O at the 22° (10 -9 -1 7)/(5 -11 6 7) asymmetric GB in hcp Ru, most stable arrangement found, 6.75 solute atoms per nm²
functional: r²SCAN
remark: not checked against measurements
average segregation energy per solute atom, referenced to the solute's most stable site in bulk Ru (negative = bound): -2.53 eV